Computed values

## InGaZnO4 (amorphous, quench rate = 3 K/ps), Ga atom (bonded to 4 O; 3.87 Å from the defect) (the lower in shift of 2 such) at interstitial H (charge -1; as H on metal; nearest metals Zn at 1.8 Å, In at 1.9 Å, Zn at 2.5 Å, In at 3.4 Å and Zn at 3.5 Å)
DFT-r2SCAN results
remark: not checked against measurements; a learned potential made the glass; usually not the lowest form at this charge; includes a lasting rearrangement of the glass; without the cell's charged background, about 0.2 eV higher per unit of positive charge; with the core hole its sign may differ
initial-state Ga 1s binding-energy shift (relative to its element's mean in the defect-free film): -0.04 eV
initial-state Ga 1s binding-energy shift (relative to the same atom without the defect): 0.15 eV